Simulation summary

| Crystal | System | Functional | Remark | Mean effective coordination number (ECoN) of La | Average La–ligand distance in the first coordination shell [Å] | Mean QTAIM charge of La [e] | Minimum La–La separation [Å] | Separation of the closest La–V_O pair [Å] | Mean change of the bond vectors well away from the dopants [Å] |
|---|---|---|---|---|---|---|---|---|---|
| a free-standing (111) film of 6 cation layers cut from monoclinic (P21/c) HfO2 | bare, doped with 2 La for Hf and 1 O vacancy per 49 Å² cell, dopants in the middle layers | r2SCAN+rVV10 | not checked against measurements | 6.15 | 2.390 | 2.14 | 3.84 | 1.60 | 0.07 |